According to r2SCAN shifted to the HSE06 gap, Bi3AuO6 (space group Cmc2_1) has an onset of direct absorption at 1 per μm of 2.91 eV, a calculated onset above band gap of 0.11 eV, an onset of direct absorption at 10 per μm of 3.26 eV, a direct absorption at 589 nm of 0.00 per μm and an efficiency of an ideal solar cell 0.5 μm thick by direct absorption of 5.4 %. According to r2SCAN shifted to the HSE06 gap, Rb3CuHg2F9 (space group C2/m) has an onset of direct absorption at 1 per μm of 3.61 eV, a calculated onset above band gap of 1.00 eV, an onset of direct absorption at 10 per μm of 4.60 eV, a direct absorption at 589 nm of 0.00 per μm and an efficiency of an ideal solar cell 0.5 μm thick by direct absorption of 1.5 %. According to r2SCAN shifted to the HSE06 gap, orthorhombic potassium calcium fluoride (space group Pnma) has an onset of direct absorption at 1 per μm of 9.02 eV, a calculated onset above band gap of 0.05 eV, an onset of direct absorption at 10 per μm of 9.71 eV, a direct absorption at 589 nm of 0.00 per μm and an efficiency of an ideal solar cell 0.5 μm thick by direct absorption of 0.0 %. According to r2SCAN shifted to the HSE06 gap, CaCuGe2O6 (space group P2_1/c) has an onset of direct absorption at 1 per μm of 4.18 eV, a calculated onset above band gap of 0.03 eV, an onset of direct absorption at 10 per μm of 5.86 eV, a direct absorption at 589 nm of 0.00 per μm and an efficiency of an ideal solar cell 0.5 μm thick by direct absorption of 0.0 %. At the r2SCAN+U shifted to the HSE06 gap level, Rb3MnO4 (space group C2) shows an onset of direct absorption at 1 per μm of 3.81 eV, a calculated onset above band gap of 0.05 eV, an onset of direct absorption at 10 per μm of 3.92 eV, a direct absorption at 589 nm of 0.00 per μm and an efficiency of an ideal solar cell 0.5 μm thick by direct absorption of 0.2 %. According to r2SCAN shifted to the HSE06 gap, strontium stannate (SrSnO3) (space group C2/m) has an onset of direct absorption at 1 per μm of 4.30 eV, a calculated onset above band gap of 0.41 eV, an onset of direct absorption at 10 per μm of 5.04 eV, a direct absorption at 589 nm of 0.00 per μm and an efficiency of an ideal solar cell 0.5 μm thick by direct absorption of 0.0 %. At the r2SCAN shifted to the HSE06 gap level, Rb3Y2ScO6 (space group C2/m) shows an onset of direct absorption at 1 per μm of 5.29 eV, a calculated onset above band gap of 0.24 eV, an onset of direct absorption at 10 per μm of 5.68 eV, a direct absorption at 589 nm of 0.00 per μm and an efficiency of an ideal solar cell 0.5 μm thick by direct absorption of 0.0 %. At the r2SCAN shifted to the HSE06 gap + spin-orbit coupling level, RbPbGaF6 (space group P312) shows an onset of direct absorption at 1 per μm of 5.74 eV, a calculated onset above band gap of 0.28 eV, an onset of direct absorption at 10 per μm of 5.74 eV, a direct absorption at 589 nm of 0.00 per μm and an efficiency of an ideal solar cell 0.5 μm thick by direct absorption of 0.0 %.